formula  case  theory  remark  result
4-atom Mo cluster on TiN(111), with a full layer of O in the places of the next N, and H on one O in three  lowest form found, unreacted with the surface  r2SCAN+rVV10  this method missed its lab check; rests on an intact structure that is metastable against reacting with the surface; an idealized termination  binding energy per atom against isolated adatoms (positive if bound) 1.61 eV; energy to detach one atom as an isolated adatom 2.75 eV; energy per atom relative to the bulk metal 3.12 eV; binding energy per atom against free atoms (positive if bound) 2.87 eV; energy to split into adsorbed clusters of 2 and 2 atoms 2.21 eV
Ru_3 cluster on Si(111):H with each top-layer Si atom bonded to one H  lowest form found, including any reaction with the surface  rev-vdW-DF2  the same calculation in r2SCAN+rVV10 missed its lab check; it reacts with the surface, and a lower structure may well be missing  binding energy per atom against isolated adatoms (positive if bound) 1.17 eV; energy per atom relative to the bulk metal 1.41 eV; binding energy per atom against free atoms (positive if bound) 5.75 eV